[DD-r²SCANH] B3ON2F [P21/c]: smallest vertical gap relative to the band gap E_g, both from DD-r2SCANH = 0.05 eV
[DD-r²SCANH with spin-orbit coupling] CaMgW2N4 [P-3m1]: smallest vertical gap relative to the band gap E_g, both from DD-r2SCANH = 0.59 eV
[DD-r²SCANH with spin-orbit coupling] Na2CuVSe4 [C2]: smallest vertical gap relative to the band gap E_g, both from DD-r2SCANH = 0.16 eV
[DD-r²SCANH with spin-orbit coupling] Zn2As2O7 (zinc pyroarsenate) [P21/c]: smallest vertical gap relative to the band gap E_g, both from DD-r2SCANH = 0.05 eV
[DD-r²SCANH with spin-orbit coupling] LiGaWTeO8 [P2]: smallest vertical gap relative to the band gap E_g, both from DD-r2SCANH = 0.00 eV
[DD-r²SCANH with spin-orbit coupling] Mg10Sb2Te7 [Imm2]: smallest vertical gap relative to the band gap E_g, both from DD-r2SCANH = 0.00 eV
[DD-r²SCANH with spin-orbit coupling] Ba2YO3F [P4/nmm]: smallest vertical gap relative to the band gap E_g, both from DD-r2SCANH = 0.00 eV
[DD-r²SCANH with spin-orbit coupling] BiAlWO6 [Pna21]: smallest vertical gap relative to the band gap E_g, both from DD-r2SCANH = 0.11 eV
[DD-r²SCANH with spin-orbit coupling] ZnAl2SiN4 [Pc]: smallest vertical gap relative to the band gap E_g, both from DD-r2SCANH = 0.00 eV
[DD-r²SCANH with spin-orbit coupling] K3TlNbO3F3 [R3c]: smallest vertical gap relative to the band gap E_g, both from DD-r2SCANH = 0.00 eV
[DD-r²SCANH with spin-orbit coupling] LiIn2S3Cl [P4332]: smallest vertical gap relative to the band gap E_g, both from DD-r2SCANH = 0.09 eV
[DD-r²SCANH with spin-orbit coupling] KGaAs2O7 [P-1]: smallest vertical gap relative to the band gap E_g, both from DD-r2SCANH = 0.09 eV
[DD-r²SCANH with spin-orbit coupling] Ge3MoTe3O2F16 [C2]: smallest vertical gap relative to the band gap E_g, both from DD-r2SCANH = 0.01 eV
[DD-r²SCANH with spin-orbit coupling] ScInF4 [Cmcm]: smallest vertical gap relative to the band gap E_g, both from DD-r2SCANH = 0.07 eV
[DD-r²SCANH with spin-orbit coupling] YCuSeS [P3m1]: smallest vertical gap relative to the band gap E_g, both from DD-r2SCANH = 0.62 eV
[DD-r²SCANH with spin-orbit coupling] LiMg2Al2PTe4 [P21]: smallest vertical gap relative to the band gap E_g, both from DD-r2SCANH = 0.20 eV
[DD-r²SCANH with spin-orbit coupling] spinel cadmium indium selenide [Fd-3m]: smallest vertical gap relative to the band gap E_g, both from DD-r2SCANH = 0.08 eV
[DD-r²SCANH with spin-orbit coupling] Li3CuHgZnSnSiS8 [P2]: smallest vertical gap relative to the band gap E_g, both from DD-r2SCANH = 0.00 eV
[DD-r²SCANH with spin-orbit coupling] Bi2Cd3OF10 [R-3m]: smallest vertical gap relative to the band gap E_g, both from DD-r2SCANH = 0.00 eV
[DD-r²SCANH with spin-orbit coupling] Al2SbAs [I-42d]: smallest vertical gap relative to the band gap E_g, both from DD-r2SCANH = 0.00 eV
[DD-r²SCANH with spin-orbit coupling] SrCa3O4 [Pm-3m]: smallest vertical gap relative to the band gap E_g, both from DD-r2SCANH = 0.00 eV
[DD-r²SCANH with spin-orbit coupling] Zn2InAsTe2 [Pmn21]: smallest vertical gap relative to the band gap E_g, both from DD-r2SCANH = 0.00 eV
[DD-r²SCANH with spin-orbit coupling] Ga2Al4O9 [P-3c1]: smallest vertical gap relative to the band gap E_g, both from DD-r2SCANH = 0.06 eV
[DD-r²SCANH with spin-orbit coupling] Mg2Ga2Se5 [P-3m1]: smallest vertical gap relative to the band gap E_g, both from DD-r2SCANH = 0.00 eV
[DD-r²SCANH with spin-orbit coupling] chalcopyrite copper gallium diselenide: smallest vertical gap relative to the band gap E_g, both from DD-r2SCANH = 0.00 eV
[DD-r²SCANH with spin-orbit coupling] KAsF6 (potassium hexafluoroarsenate) [R-3]: smallest vertical gap relative to the band gap E_g, both from DD-r2SCANH = 0.00 eV
[DD-r²SCANH with spin-orbit coupling] Ba3Ge2Si2Te [Cm]: smallest vertical gap relative to the band gap E_g, both from DD-r2SCANH = 0.00 eV
[DD-r²SCANH with spin-orbit coupling] ZB gallium arsenide: smallest vertical gap relative to the band gap E_g, both from DD-r2SCANH = 0.00 eV
[DD-r²SCANH] quartz (silica) [P3221]: smallest vertical gap relative to the band gap E_g, both from DD-r2SCANH = 0.31 eV
[DD-r²SCANH with spin-orbit coupling] Ag2GaAlO4 [Pc]: smallest vertical gap relative to the band gap E_g, both from DD-r2SCANH = 0.12 eV
[DD-r²SCANH with spin-orbit coupling] K4PbF6 [R-3c]: smallest vertical gap relative to the band gap E_g, both from DD-r2SCANH = 0.00 eV
[DD-r²SCANH with spin-orbit coupling] Pb2CoTaO6 [Fm-3m]: smallest vertical gap relative to the band gap E_g, both from DD-r2SCANH = 0.00 eV